First-principles data

According to RPBE, an adsorbed Ir monomer on Cu(110) stretched biaxially by 3% (remark: the same calculation in r2SCAN+rVV10 missed its lab check on metal adatoms; the adatom is metastable, as it's lower once it enters or rearranges the surface) has an adsorption energy from the free atom (negative if bound) of -4.788 eV.

According to RPBE, a single molybdenum atom on the (100) face of tungsten (remark: the same calculation in r2SCAN+rVV10 missed its lab check on metal adatoms) has an adsorption energy from the free atom (negative if bound) of -5.781 eV.

At the r²SCAN+rVV10 level, an isolated W adatom on the single-layer Mo0.75W0.25/Mo(110) surface alloy (remark: this method missed its lab check on metal adatoms; the added element's arrangement is assumed) shows an adsorption energy from the free atom (negative if bound) of -6.581 eV.

According to RPBE, one Ru ad-atom on Ru(0001), θ_N = 1/4 (remark: the same calculation in r2SCAN+rVV10 missed its lab check on metal adatoms; functionals disagree on its spin; the added element's arrangement is assumed) has an adsorption energy from the free atom (negative if bound) of -4.251 eV.